First-principles data

trigonal CdTi5Y3Si6 in #157 / PET-OMat-S (machine-learned potential) / bulk modulus: 82 GPa
trigonal HfTi2CN2 in #156, N-site P (P_N) (next to 3 Hf and 3 Ti), doped with 25% phosphorus / MS2 / density of states within about 0.4 eV of the Fermi level: 0.317 states/eV per atom
(110) CsCl-type PbLi surface, d_slab = 12.6 Å / DFT-r2SCAN / work function: 3.82 eV
(11-20) 2H-gallium arsenide surface, d_slab = 10.0 Å / HSE06@PBE / theoretical smallest direct gap: 1.920 eV; vs measured: bulk GaAs (F-43m): band gap = 1.35 eV (direct)